clean strained Si(001)-(2×1), ε$_{∥}$ = −3.0%, reaction 2 P (top layer) → P2(g) + a dimer vacancy (desorption of a group V dimer) at the two atoms of one dimer (bare P and bare P), periodic surface cell, 2.22 nm²
functional: rev-vdW-DF2//r2SCAN+rVV10
remark: not checked against measurements
reaction energy including product desorption: 4.04 eV

loss of one H atom from adsorbed CH$_{3}$C to the surface, forming CH$_{2}$C* and H*, on Al-terminated RuAl(100)
functional: r2SCAN+rVV10//rev-vdW-DF2
remark: not checked against measurements
reaction energy with each species adsorbed separately: 0.22 eV

the reaction MoO2(acac)2* → MoO2(CH3C(O)CHC(CH2)O)(acac)* + H* on Mo(321), acac: acetylacetonate
functional: rev-vdW-DF2
remark: this method puts whole depositions too far uphill
reaction energy with each species adsorbed separately: -1.92 eV

AlH(acac)* → AlH* + acac* on Ir(111), acac: acetylacetonate
functional: optB88-vdW//rev-vdW-DF2
remark: this method puts whole depositions too far uphill
reaction energy with each species adsorbed separately: 1.71 eV

clean Ru(0001), reaction Si(nBu)(OH)3 → C4H11O3Si* + H* (by C-H scission; Si(nBu)(OH)3 = butyltrihydroxysilane), simulation cell cross-section 1.01 nm²
functional: RPBE//r2SCAN+rVV10
remark: not checked against measurements
reaction energy to the adsorbed products relative to the separated reactants (annealed surface): 0.33 eV

fluorinated monoclinic HfO2(-111), with 18.3 F per nm², ligand transfer F* + AlCl(CH3)2 → CH3* + AlFCl(CH3), which hands CH3 to a top Hf atom (originally bonded to 5 F and 3 O; already with 2 CH3 in place of as many F), 1.31 nm² cell
functional: rev-vdW-DF2//r2SCAN+rVV10
remark: not checked against measurements; a surface atom is also pulled from its site; the starting surface has a lower form; the surface is metastable, as it has a lower form
energy of reaction between the separated reactants and the separated products: 0.77 eV
final-state energy before desorption, relative to the separated reactants: -1.06 eV
product desorption energy: 1.83 eV

Si$_{0.5}$Ge$_{0.5}$(001)-(2×1) at the Si in-plane lattice parameter (ε = −2.0%), otherwise clean, reaction SiH2* → SiH* + H* (decomposition of an adsorbed fragment; the group's H moves to a surface Si atom that is two bonds from its site) bridging the two atoms of one dimer (Si and Si), periodic surface cell, 2.36 nm²
functional: rev-vdW-DF2//r2SCAN+rVV10
remark: not checked against measurements; one random arrangement of the alloy
energy change of the reaction: 0.12 eV

the reaction CH2NC* → CH2* + CN* on Ni/Si-terminated NiSi(111)
functional: rev-vdW-DF2
remark: not checked against measurements
reaction energy with each species adsorbed separately: -0.09 eV